DFT results

1. loss of SiH3 from Ti(SiH3)Cl3 to give TiCl3 in the gas phase: B2GP-PLYP-D3(BJ)//ωB97X-D3(BJ) (remark: not checked against measurements) 0 K bond dissociation energy 1.85 eV
2. second intermediate in the aqueous oxidation of the Ga-P bond of Ga(OH)2(H2O)-PH2 (a cluster model of GaP) by Cl2, 3 further explicit waters, etchant at 1 mol/L, multistep oxidation; at this point: with the bond whole and no new group other than water on the metal after the oxidant has split: B3LYP-D4/C-PCM gallium–phosphorus separation along the bond to the leaving group 2.430 Å
3. rock-salt MgO, complex formed by substitutional Na on the Mg site and an O vacancy, lowest-energy configuration for each charge state: r²SCAN (remark: not checked against measurements) ε(0/+) − Ev 2.35 eV, pressure coefficient of the (+1/0) transition level relative to the valence band maximum -13 meV/GPa, ∂(E_CBM − ε(+1/0))/∂P 75 meV/GPa
4. amorphous indium gallium zinc oxide with an atomic ratio of In:Ga:Zn = 1:2:1, O atom (bonded to 2 In, 1 Ga and 1 Zn; 4.00 Å from the defect) at an O vacancy holding one H (charge +1; as H on metal; the missing O was bonded to 2 In and 1 Ga; nearest metals In at 2.0 Å, In at 2.1 Å, Ga at 3.0 Å, In at 3.3 Å and Zn at 3.3 Å): HSE06 on r²SCAN geometries (remark: such values missed their lab check; a learned potential made the glass) oxygen-17 quadrupolar coupling C_Q -3.42 MHz
5. gaseous CHCl, name: chloromethylene: B2GP-PLYP-D3(BJ)//ωB97X-D3(BJ) (remark: a ground state's spin is unsure) electronic energy difference (triplet minus singlet) 0.12 eV
6. Nb(110) with 0.8 F per nm² on its terrace, etch step *Nb + *F → NbF(g) (the Nb is an adatom, and takes F from the terrace), 1.23 nm² cell: RPBE//r²SCAN+rVV10 (remark: not checked against measurements; its electronic state is in doubt; the open-shell product is less sure) E_des(product) 3.98 eV
7. NH2/NH-terminated amorphous Si3N4 (4.3 NH2/nm², 4.3 NH/nm²), reaction N-H* + AlMe2(OiPr) → N-AlMe2* + iPrOH (AlMe2(OiPr) = isopropoxodimethylaluminium), 1.16 nm² surface unit cell, gas-phase pressure of 10 Pa: transition-state theory on rev-vdW-DF2//r²SCAN+rVV10 (remark: this method missed its lab check on sticking probabilities; a lower path may exist; its edge-sharing tetrahedra may be unusually reactive; one patch of a glass that a learned potential made; the slab has a lower form) log10(net TOF / s⁻¹) at 150 °C, without competing reactions 4.2, log10(net TOF / s⁻¹) at 250 °C, without competing reactions 4.3, log10(net TOF / s⁻¹) at 350 °C, without competing reactions 4.3, log10(net TOF / s⁻¹) at 450 °C, without competing reactions 4.0
8. sapphire (Al2O3), substitutional Sb on the Al site, charge -1, spin 1/2, about C3 symmetry, nucleus: O with 3 Al at 1.81 to 1.92 Å and 1 Sb at 2.08 Å, 2.08 Å from the atom with the most spin, mean of 3 alike: DD-PBE0 on HSE06 geometries isotropic part of the ¹⁷O hyperfine tensor 6.25 MHz, ¹⁷O axial hyperfine parameter b with A∥ = a + 2b -3.91 MHz, ¹⁷O CQ -2.23 MHz, spin density integrated over the atom's Voronoi cell 0.026 electrons
9. CH2COH adsorbed on Ir(111): r²SCAN+rVV10//rev-vdW-DF2 (remark: the same calculation in rev-vdW-DF2 missed its lab check) formation energy w.r.t. CH4(g) + H2O(g) + H2(g) 1.68 eV
10. alpha-quartz SiO2 in #154, complex formed by substitutional Mg on the Si site and substitutional N on the O site, charge 0, spin 1/2, about C1 symmetry, nucleus: O with 2 Si at 1.60 to 1.62 Å, 2.76 Å from the atom with the most spin: PBEsol on HSE06 geometries isotropic part of the ¹⁷O hyperfine tensor -9.97 MHz, ¹⁷O axial hyperfine parameter b with A∥ = a + 2b -2.86 MHz, ¹⁷O CQ -5.32 MHz, spin density integrated over the atom's Voronoi cell 0.018 electrons
11. SiO2 on Si(001), O atom (bonded to 2 Si at 1.61 to 1.64 Å with an angle of 152°; 2.1 Å from the defect's centre; 0.9 Å into the amorphous SiO2 from the interface) at an O vacancy (charge 0; 0.3 Å into the Si from the interface) in a stack: PBEsol ΔSCF on HSE06 geometries (remark: atoms' shifts narrowly missed their lab check; one small model of the interface) ΔBE(O 1s) vs. the interior mean of defect-free amorphous SiO2 -0.97 eV, initial-state contribution to the O 1s core-level shift relative to the mean line position inside defect-free amorphous SiO2 0.04 eV, final-state shift ΔEFS(O 1s) vs. the mean line inside a-SiO2 without the defect -1.01 eV
12. a-InGaZnO4 model prepared by cooling at 270 K/ps, O atom (bonded to 2 In, 1 Ga and 1 Zn; 3.37 Å from the defect) at interstitial H (charge -1; as a hydroxyl; nearest metals Zn at 2.3 Å, In at 2.5 Å, In at 2.6 Å, In at 2.7 Å and In at 2.9 Å): r²SCAN (remark: such values missed their lab check; a learned potential made the glass; metals trap two of the electrons, and in HSE06 such forms are almost never as stable as charge +1) oxygen-17 quadrupolar coupling C_Q 2.13 MHz, electric-field-gradient (EFG) asymmetry η 0.44
13. m-HfO2, N interstitial, lowest-energy configuration for each charge state: r²SCAN (remark: not checked against measurements) P_min (q = +1, EF at VBM), lowest principal value of the elastic dipole tensor Pij (P > 0 for expansion) -1.1 eV, middle of the three eigenvalues of the elastic dipole P, charge state q = +1, Fermi level pinned at the VBM, P > 0 for expansion 5.9 eV, elastic dipole tensor, max. principal value (q = +1, EF at VBM, > 0 for expansion) 10.7 eV
14. TiN(100) (clean surface), WF6 adsorbed on a full inhibitor layer of aniline (bound by aniline → C6H6N* + ½ H2; 4.5 per nm²), 1.78 nm² periodic slab model: rev-vdW-DF2//r²SCAN+rVV10 (remark: not checked against measurements) adsorption energy for molecular (undissociated) adsorption, negative if favourable -0.48 eV
15. subsurface interstitial H under the Al-terminated γ-TiAl(110) surface, indices of the four-atom cell, 1.5 H atoms/nm², most stable site up to 2.15 Å deep: RPBE on rescaled rev-vdW-DF2 geometries (remark: the same calculation in rev-vdW-DF2 missed its lab check on pure metals) absorption energy per H atom with respect to H2 gas (negative when exothermic) 0.14 eV, relative energy (on-surface hydrogen taken as zero) 0.51 eV
16. Dy-doped anatase TiO2 with 2 Dy substituting for Ti and 1 oxygen vacancy per 12 formula units, most stable configuration found, fully relaxed cell, P1 symmetry, ideal anatase axes with a ≤ b: PBEsol (remark: not checked against measurements; the anatase cell is partly reconstructed) unit cell parameter a 3.598 Å, b lattice parameter 3.620 Å, cell length c 10.707 Å, Vf.u. 33.91 Å³, largest departure of a unit-cell angle from 90° 12.7 deg